the reaction MoCl4* → MoCl3* + Cl* on Mo(110) precovered with 23.2 B per nm², 1.12 nm² cell
functional: harmonic transition-state theory on rev-vdW-DF2
remark: this method missed its lab check on clean surfaces' barriers; an adsorbed state may be short-lived; the barrier may be too low, as DFT didn't follow the whole path; may be too fast, as any rise to the separated fragments isn't counted
log₁₀ of the forward rate constant kf (s⁻¹) at 200 °C: 4.7
log₁₀ of the forward rate constant kf (s⁻¹) at 300 °C: 6.2
log₁₀ of the forward rate constant kf (s⁻¹) at 400 °C: 7.3

surface reaction cyclo[CH2CH2CH2CHCH](ads) → cyclo[CH2CH2CHCHCH](ads) + H(ads) on Ru(0001)
functional: harmonic transition-state theory on RPBE//rev-vdW-DF2
log₁₀ of the forward rate constant kf (s⁻¹) at 200 °C: 9.7
log₁₀ of the forward rate constant kf (s⁻¹) at 300 °C: 10.3
log₁₀ of the forward rate constant kf (s⁻¹) at 400 °C: 10.7
log10 kb (s⁻¹ per site, unit coverages) at 300 °C: 8.0
log10 of the reaction probability per gas-surface collision at 300 °C: -5.8